Simulation summary

| crystal | space group | case | theory | remark | result |
|---|---|---|---|---|---|
| TiN | Fm-3m | dissolved Ag, rich limits set by the pure elements or spontaneous vacancies, ignoring other compounds | r²SCAN | not checked against measurements | activation energy for interstitial diffusion at equilibrium under Ti-rich conditions, referenced to the most stable site 7.48 eV; activation energy for interstitial diffusion at equilibrium under N-rich conditions, referenced to the most stable site 9.69 eV |
| the gas-phase dissociative electron attachment e⁻ + Zn(NHMe) → Zn + NHMe⁻ | - | - | CCSD(T)//ωB97X-D3(BJ) | not checked against measurements | 0 K thermochemical limit for the reaction 0.30 eV |
| gas-phase ion-pair formation e⁻ + AlMeI → AlMe⁺ + I⁻ + e⁻ | - | - | r²SCAN-D4//ωB97X-D3(BJ) | not checked against measurements | 0 K thermochemical limit for the reaction 7.06 eV |
| free-standing (011) slab of polar orthorhombic (Pca21) ZrO$_2$ with 8 cation layers | - | polar along c, each face carrying 3 NH in place of 3 O per 38 Å² | r²SCAN+rVV10 | not checked against measurements; it may have no barrier to the lower form; only metastable | effective CN in cation plane 1, counted from the surface toward which the polarization points 5.5; effective CN in cation plane 2, counted from the surface toward which the polarization points 6.6; effective CN in cation plane 3, counted from the surface toward which the polarization points 6.6; effective CN in cation plane 4, counted from the surface toward which the polarization points 6.3; effective CN in cation plane 5, counted from the surface toward which the polarization points 6.4; effective CN in cation plane 6, counted from the surface toward which the polarization points 6.5 |